At the r2SCAN level, V₄Si₂N [No. 55] shows a net magnetic moment μ of 0.04 μB per atom.

At the r2SCAN level, ZnAu₂IrSc₄ [No. 166] shows a shear modulus of elasticity of 42.0 GPa, a modulus of elasticity of 112 GPa, a Poisson ratio of 0.34, a crystal density of 9.33 g/cc, a B of 115 GPa and a universal anisotropy index A^U of 0.54.